Computed values

crystal  symmetry  case  theory  remark  result  expt.
CdKCl3 (010)  Pnma  4.1-Å-thick slab  hybrid DFT (HSE06)  -  calculated minimum direct band gap 5.625 eV  -
CdZnS2  P63mc  neutral Cd-on-Zn antisite, 32-atom cell  DFT-PBE  -  average displacement of first-nearest-neighbor atoms away from the defect site 0.137 Å; largest displacement of a host atom 0.169 Å  -
Al4NbTi (010)  Amm2  5.9-Å-thick slab  revPBE  -  N(E) within ~0.2 eV of EF 0.749 states/eV per atom  -
WNbS3Se  P3m1  niobium-site vanadium, site fraction 1/4  PBE+D3(BJ)  -  unit-cell edge length a 3.234 Å; length of lattice vector c 12.20 Å; mean dopant-site bond length (CN = 6) 2.436 Å; volume change per atom -1.185 %  -
AlB3N3P (010)  Cm  7.0-Å-thick slab  DFT-PBE  -  VBM depth below vacuum 5.03 eV  -
Ta3S2  Aem2  point defect Ti(Ta) (site 4 of 4), site fraction 1/24  DFT-PBE  -  substitutional energy -0.36 eV  -
NiO  Fm-3m  point defect Li(Ni), 25% Li-doped  DFT (r2SCAN)  not the ground state  N(E) within ~0.4 eV of EF 0.214 states/eV per atom; spin polarization P close to the Fermi level 84.81 %; total magnetization of the cell 5 μB; largest local magnetic moment (spin contribution) 1.488 μB  -
CdTa2O6  C2/m  -  DFT-PBEsol  -  polycrystalline transverse sound velocity 2.506 km s⁻¹; elastic Debye temperature θD 352.0 K  -
MgSn3O4  Pmm2  sheet, 1 layer  r2SCAN+rVV10  doubtful: it includes the strain energy of another functional's geometry  enthalpy of formation -1.65 eV/atom  -
Hf3S2Se2Te2  C2/m  -  rev-vdW-DF2  -  enthalpy of formation -1.30 eV/atom  -
CuO  P42/mmc  (101) surface, 5.0 Å film  rev-vdW-DF2  -  N(E) within ~0.2 eV of EF 0.596 states/eV per atom  -
SiC (10-10)  P63/mmc  9.9-Å-thick slab  DFT-PBEsol  -  work function 6.05 eV  SiC (4H, P63mc): work function 4.5 eV
Cd3Mg3SeS5  P31m  -  MACE-MPA-0 (machine-learned potential)  -  bulk modulus B 48 GPa  -
Zn2CdS2Se (11-20)  P3m1  7.9-Å-thick slab  PET-OMat-S+D3(BJ) (machine-learned potential)  -  surface energy 0.47 J m⁻²  -
ordered Hf0.5Zr0.5O2  P-4m2  point defect Y(Hf), site fraction 1/4  DFT-PBEsol  -  unit-cell edge length a 3.621 Å; length of lattice vector c 5.132 Å; mean dopant-site bond length (CN = 4) 2.281 Å; volume change per atom 2.498 %  -
Ga8TeSe7  P3m1  neutral Se vacancy (site 1 of 7), 48-atom cell  PBE+D3(BJ)  -  average displacement of first-nearest-neighbor atoms away from the defect site -0.337 Å; largest displacement of a host atom 0.339 Å  -
Nb  I4/mmm  neutral point defect Nb(i), in-plane strain: +1.5% biaxial, plane: (001), cell size: 32 atoms, μi = μi(pure element)  PET-OMat-S (machine-learned potential)  -  formation enthalpy 5.30 eV  -
Zn  -  (0001) slab, roughly 7 Å in thickness, outermost Zn sites occupied by Ag  DFT-PBE  doubtful  work function 4.55 eV  -
NbTaCN (010)  Cm  7.5-Å-thick slab  DFT (r2SCAN)  -  work function 4.29 eV  -
C15 TaV2  Fd-3m  W substituting for Ta, 1 in 8  DFT-PBE  doubtful  N(E) within ~0.4 eV of EF 0.900 states/eV per atom  -
infinite-layer CuCaO2  -  point defect Na(Ca), site fraction 1/8  LAK  doubtful: it includes the strain energy of another functional's geometry  substitutional energy 3.41 eV  -
SrLiN  P42/mmc  -  DFT-PBE  -  isotropic shear modulus μ (Hill approximation) 28.21 GPa; VRH Young's modulus 72.13 GPa; elastic stiffness c11 109.6 GPa; elastic stiffness c12 22.29 GPa; elastic stiffness c13 29.37 GPa; elastic stiffness c33 107.2 GPa  -
AlAs  -  (110) slab, roughly 8 Å in thickness, outermost As sites occupied by Sb  DFT-PBEsol  -  calculated minimum direct band gap 0.898 eV  -
CuBa2O3 (001)  Immm  19.4-Å-thick slab  DFT-PBE  -  work function 1.32 eV  -
hexagonal Gd2O3 (0001)  -  11.7-Å-thick slab  PET-OMat-S (machine-learned potential)  -  surface energy 0.70 J m⁻²  -
TaScO4  P21  -  DFT (r2SCAN)  doubtful: it includes the strain energy of another functional's geometry  enthalpy of formation -3.48 eV/atom  -
Pd4Si3Ge  Pm  -  DFT (r2SCAN)  doubtful: it includes the strain energy of another functional's geometry  mixing energy relative to PdSi and PdGe in the Pnma structure 5.119 meV atom⁻¹  -
In2AlP2As  Imm2  -  PET-OMat-S (machine-learned potential)  -  volume 25.3 Å3/atom  -
NiTiSi2 (100)  Pmmn  3.8-Å-thick slab  DFT-PBEsol  -  surface energy 1.61 J m⁻²  -
FeSe  P4/nmm  -  RPBE  doubtful: it includes the strain energy of another functional's geometry  enthalpy of formation -0.14 eV/atom  formation enthalpy -75.3 kJ/mol (298 K)
Ca3SiO  Imma  -  PBE+D3(BJ)  -  calculated HOMO-LUMO gap 0.000 eV  -
AlScYN3  C2/m  -  PET-OMat-S (machine-learned potential)  -  bulk modulus B 177 GPa  -